DFT results

1. 4-layer MoSe₂ film with an AbA/BcB/AbA/BaB stacking sequence, sites lettered from the bottom, anions in capitals: LDA (remark: not checked against measurements) valence band maximum relative to the vacuum above -5.160 eV, conduction band minimum relative to the vacuum above -4.319 eV
2. 3R-stacked bilayer WS₂ (AbA BcB), under a vertical pressure of 1 GPa, sites lettered from the bottom, anions in capitals: r2SCAN+rVV10 (remark: not checked against measurements) valence band maximum relative to the vacuum above (at Γ) -5.487 eV, share of the valence band maximum on layer 1 from the bottom 46 %, share of the valence band maximum on layer 2 from the bottom 54 %, conduction band minimum relative to the vacuum above (at K) -4.067 eV, share of the conduction band minimum on layer 1 from the bottom 100 %, share of the conduction band minimum on layer 2 from the bottom 0.00 %
3. three-layer MoS₂/WS₂/MoS₂ van der Waals heterostructure with the bottom-to-top stacking sequence AbA BaB AbA, sites lettered from the bottom, anions in capitals, strained to a common lattice: optB86b-vdW (remark: not checked against measurements) valence band maximum relative to the vacuum above -5.495 eV, conduction band minimum relative to the vacuum above -4.390 eV
4. an SnS-type monolayer of SnS, at +1% biaxial strain, relaxed from a polar start: r2SCAN+rVV10 (remark: not checked against measurements) valence band maximum relative to the vacuum above (at Γ) -4.991 eV, conduction band minimum relative to the vacuum above (at 0.80 of the way from Γ to Y) -3.061 eV
5. bilayer α-In₂Se₃ with AcBbA BcCaB stacking (tetrahedral sides facing each other), at +2% biaxial strain, sites lettered from the bottom, anions in capitals: optB86b-vdW (remark: not checked against measurements; a layer's own planes slip at some shifts, so it may keep its form only by symmetry) valence band maximum relative to the vacuum above -6.536 eV, conduction band minimum relative to the vacuum above -6.084 eV
6. an antiparallel bilayer of SnSe2 on ZrSe2 in AbC BaC stacking, sites lettered from the bottom, anions in capitals, strained to a common lattice: optB86b-vdW (remark: not checked against measurements) valence band maximum relative to the vacuum above -5.837 eV, conduction band minimum relative to the vacuum above -5.435 eV
7. α-In₂Se₃-structured Ga₂Se₃ single layer, at +1% biaxial strain, relaxed from a polar start, fourfold metal below and sixfold above: GGA-PBEsol (remark: not checked against measurements) valence band maximum relative to the vacuum above -6.094 eV, conduction band minimum relative to the vacuum above -5.148 eV
8. van der Waals heterostructure of monolayer WS₂ on polar monolayer Ga₂S₃ (α-In₂Se₃ structure), 2×2 on √3×√3 cells, rotated by 30°, the polar layer strained to fit, the polar layer's dipole away from WS2, which lies on its sixfold side: optB86b-vdW (remark: not checked against measurements) valence band maximum relative to the vacuum above -5.892 eV, conduction band minimum relative to the vacuum above -5.318 eV
9. bilayer of MoSSe (Se-Mo-S from the bottom) on MoSSe (S-Mo-Se from the bottom) in AbA CbC stacking, sites lettered from the bottom, anions in capitals: optB86b-vdW (remark: not checked against measurements) valence band maximum relative to the vacuum above -6.075 eV, conduction band minimum relative to the vacuum above -4.704 eV
10. 5-layer stack of MoS2 in AbA CaC AbA BcB CaC stacking, sites lettered from the bottom, anions in capitals: HSE06 on r2SCAN+rVV10 geometries (remark: not checked against measurements) valence band maximum relative to the vacuum above (at Γ) -5.835 eV, share of the valence band maximum on layer 1 from the bottom 2 %, share of the valence band maximum on layer 2 from the bottom 11 %, share of the valence band maximum on layer 3 from the bottom 32 %, share of the valence band maximum on layer 4 from the bottom 41 %, share of the valence band maximum on layer 5 from the bottom 14 %
11. a 4-layer stack of H-MoTe2 in AbA BcB CaC AcA stacking, sites lettered from the bottom, anions in capitals: r2SCAN+rVV10 (remark: not checked against measurements) valence band maximum relative to the vacuum above (at Γ) -5.014 eV, share of the valence band maximum on layer 1 from the bottom 2 %, share of the valence band maximum on layer 2 from the bottom 22 %, share of the valence band maximum on layer 3 from the bottom 54 %, share of the valence band maximum on layer 4 from the bottom 21 %, conduction band minimum relative to the vacuum above (at 0.60 of the way from Γ to K) -4.012 eV
12. 3-layer stack of WSi2N4 in AbBcBbA BcCaCcB AbBcBbA stacking, sites lettered from the bottom, anions in capitals: rev-vdW-DF2 with spin-orbit coupling (remark: not checked against measurements) valence band maximum relative to the vacuum above (at Γ) -5.350 eV, share of the valence band maximum on layer 1 from the bottom 42 %, share of the valence band maximum on layer 2 from the bottom 15 %, share of the valence band maximum on layer 3 from the bottom 42 %, conduction band minimum relative to the vacuum above (at K) -3.459 eV, share of the conduction band minimum on layer 1 from the bottom 0.00 %
13. pair of identically oriented GaSe monolayers stacked as AbbA BccB, sites lettered from the bottom, anions in capitals: rev-vdW-DF2 (remark: not checked against measurements) valence band maximum relative to the vacuum above -5.681 eV, conduction band minimum relative to the vacuum above -4.309 eV
14. 5-layer stack of WSe2 in AbA CaC BcB CbC BaB stacking, sites lettered from the bottom, anions in capitals: optB86b-vdW (remark: not checked against measurements) valence band maximum relative to the vacuum above -5.073 eV, conduction band minimum relative to the vacuum above -4.010 eV
15. an antiparallel bilayer of PtS2 in AbC AcB stacking, at +4% biaxial strain, sites lettered from the bottom, anions in capitals: rev-vdW-DF2 with spin-orbit coupling (remark: not checked against measurements) valence band maximum relative to the vacuum above (at 0.25 of the way from Γ to K) -5.947 eV, share of the valence band maximum on layer 1 from the bottom 55 %, share of the valence band maximum on layer 2 from the bottom 45 %, conduction band minimum relative to the vacuum above (at 0.52 of the way from Γ to M) -5.106 eV, share of the conduction band minimum on layer 1 from the bottom 38 %, share of the conduction band minimum on layer 2 from the bottom 62 %
16. AbA-CbC-stacked bilayer of Janus WSSe (S-W-Se, bottom to top) on MoSe₂, sites lettered from the bottom, anions in capitals, strained to a common lattice: optB86b-vdW (remark: not checked against measurements) valence band maximum relative to the vacuum above -4.740 eV, conduction band minimum relative to the vacuum above -3.611 eV
17. monolayer NbOBr₂ in the NbOI₂ structure, at +4% strain along the halogen-bridged axis with the other axis held, relaxed from a polar start: PBEsol with spin-orbit coupling (remark: not checked against measurements) valence band maximum relative to the vacuum above (at X) -5.544 eV, conduction band minimum relative to the vacuum above (at Y) -4.874 eV
18. AbA-BaB-AbA-stacked MoSe₂/WSe₂/WSe₂ heterotrilayer (bottom layer first), sites lettered from the bottom, anions in capitals, strained to a common lattice: LDA (remark: not checked against measurements) valence band maximum relative to the vacuum above -5.130 eV, conduction band minimum relative to the vacuum above -4.142 eV
19. 2L PtSe₂ with antiparallel AbC-AcB stacking order, under a vertical pressure of 1 GPa, sites lettered from the bottom, anions in capitals: optB86b-vdW (remark: not checked against measurements) valence band maximum relative to the vacuum above -5.115 eV, conduction band minimum relative to the vacuum above -4.667 eV
20. 2L HfSe₂ with antiparallel AbC-AcB stacking order, under a vertical pressure of 4 GPa, sites lettered from the bottom, anions in capitals: r2SCAN+rVV10 (remark: not checked against measurements) valence band maximum relative to the vacuum above (at Γ) -5.834 eV, share of the valence band maximum on layer 1 from the bottom 68 %, share of the valence band maximum on layer 2 from the bottom 32 %, conduction band minimum relative to the vacuum above (at M) -4.955 eV, share of the conduction band minimum on layer 1 from the bottom 19 %, share of the conduction band minimum on layer 2 from the bottom 81 %
21. 4-layer stack of BN in Ab Bc Cb Bc stacking, sites lettered from the bottom, anions in capitals: r2SCAN+rVV10 (remark: not checked against measurements) valence band maximum relative to the vacuum above (at K) -5.973 eV, share of the valence band maximum on layer 1 from the bottom 100 %, share of the valence band maximum on layer 2 from the bottom 0.00 %, share of the valence band maximum on layer 3 from the bottom 0.00 %, share of the valence band maximum on layer 4 from the bottom 0.00 %, conduction band minimum relative to the vacuum above (at M) -1.213 eV
22. a 3-layer stack of GaS in AbbA BccB CaaC stacking, sites lettered from the bottom, anions in capitals: HSE06 on r2SCAN+rVV10 geometries (remark: not checked against measurements) valence band maximum relative to the vacuum above (at 0.12 of the way from Γ to M) -6.357 eV, share of the valence band maximum on layer 1 from the bottom 24 %, share of the valence band maximum on layer 2 from the bottom 52 %, share of the valence band maximum on layer 3 from the bottom 25 %, conduction band minimum relative to the vacuum above (at M) -3.697 eV, share of the conduction band minimum on layer 1 from the bottom 23 %
23. antiparallel CdBr₂/InSe heterobilayer with AbbA BaC stacking (CdBr₂ on top), sites lettered from the bottom, anions in capitals, strained to a common lattice: rev-vdW-DF2 (remark: not checked against measurements) valence band maximum relative to the vacuum above -6.100 eV, conduction band minimum relative to the vacuum above -4.670 eV
24. bilayer of WSSe (S-W-Se from the bottom) on MoSSe (S-Mo-Se from the bottom) in AbA BaB stacking, sites lettered from the bottom, anions in capitals, strained to a common lattice: rev-vdW-DF2 (remark: not checked against measurements) valence band maximum relative to the vacuum above -4.689 eV, conduction band minimum relative to the vacuum above -3.592 eV
25. van der Waals heterostructure of monolayer MoSe₂ on polar monolayer In₂S₃ (α-In₂Se₃ structure), 2×2 on √3×√3 cells, rotated by 30°, the polar layer strained to fit, the polar layer's dipole away from MoSe2, which lies on its sixfold side: rev-vdW-DF2 with spin-orbit coupling (remark: not checked against measurements; rough, as the gap is nearly or fully closed) valence band maximum relative to the vacuum above (at K in the supercell's folded zone) -5.441 eV, share of the valence band maximum on layer 1 from the bottom 0.00 %, share of the valence band maximum on layer 2 from the bottom 100 %, conduction band minimum relative to the vacuum above (at Γ in the supercell's folded zone) -5.440 eV, share of the conduction band minimum on layer 1 from the bottom 74 %, share of the conduction band minimum on layer 2 from the bottom 26 %
26. antiparallel two-layer stack with HfS₂ below, PtSe₂ above and atomic planes ordered AbC AcB from the bottom up, sites lettered from the bottom, anions in capitals, strained to a common lattice: LDA (remark: not checked against measurements) valence band maximum relative to the vacuum above -5.772 eV, conduction band minimum relative to the vacuum above -5.392 eV
27. antiparallel two-layer stack with SnS₂ below, PtSe₂ above and atomic planes ordered AbC BaC from the bottom up, sites lettered from the bottom, anions in capitals, strained to a common lattice: rev-vdW-DF2 with spin-orbit coupling (remark: not checked against measurements; rough, as the gap is nearly or fully closed) valence band maximum relative to the vacuum above (at Γ) -5.652 eV, share of the valence band maximum on layer 1 from the bottom 0.00 %, share of the valence band maximum on layer 2 from the bottom 100 %, conduction band minimum relative to the vacuum above (at M) -5.609 eV, share of the conduction band minimum on layer 1 from the bottom 97 %, share of the conduction band minimum on layer 2 from the bottom 3 %
28. monolayer GeS in the SnS structure, at -2% strain along the armchair axis with the other axis held, relaxed from a polar start: HSE06 on r2SCAN+rVV10 geometries (remark: not checked against measurements) valence band maximum relative to the vacuum above (at Γ) -5.486 eV, conduction band minimum relative to the vacuum above (at 0.78 of the way from Γ to Y) -3.141 eV
29. van der Waals heterostructure of monolayer HfSe₂ on polar monolayer Ga₂Se₃ (α-In₂Se₃ structure), 1×1 on 1×1 cells, the polar layer strained to fit, the polar layer's dipole away from HfSe2, which lies on its sixfold side: optB86b-vdW (remark: not checked against measurements) valence band maximum relative to the vacuum above -5.633 eV, conduction band minimum relative to the vacuum above -5.196 eV
30. an antiparallel bilayer of SnSe2 in AbC AcB stacking, under a vertical pressure of 8 GPa, sites lettered from the bottom, anions in capitals: r2SCAN+rVV10 (remark: not checked against measurements) valence band maximum relative to the vacuum above (at 0.39 of the way from Γ to K) -5.989 eV, share of the valence band maximum on layer 1 from the bottom 51 %, share of the valence band maximum on layer 2 from the bottom 49 %, conduction band minimum relative to the vacuum above (at M) -5.243 eV, share of the conduction band minimum on layer 1 from the bottom 28 %, share of the conduction band minimum on layer 2 from the bottom 72 %
31. monolayer NbOCl₂ in the NbOI₂ structure, at -2% strain along the halogen-bridged axis with the other axis held, relaxed from a polar start: r²SCAN (remark: not checked against measurements) valence band maximum relative to the vacuum above -6.265 eV, conduction band minimum relative to the vacuum above -5.140 eV
32. bilayer of α-In2Se3-type Ga2S3 (fourfold side up) on α-In2Se3-type Ga2S3 (fourfold side down) in AbBcA CaBbC stacking, sites lettered from the bottom, anions in capitals: rev-vdW-DF2 (remark: not checked against measurements) valence band maximum relative to the vacuum above -5.521 eV, conduction band minimum relative to the vacuum above -3.985 eV